Task: estimate the r²SCAN result for Be8AuGe7As16 (123) (space group I-4, No. 82).
Answer: specific surface energy 0.98 J/m^2

Q: What does r²SCAN give for NbCaO4 (111) (space group P21/c, No. 14)?
A: The specific surface energy is 0.78 J/m^2.

Q: What does r²SCAN give for the (103) surface of CaPd5Ge2 (space group Immm)?
A: The specific surface energy is 1.12 J/m^2.

Q: What does GGA-PBEsol give for Al4Au4Sr3 (211) (space group I-43m, No. 217)?
A: The specific surface energy is 0.94 J/m^2.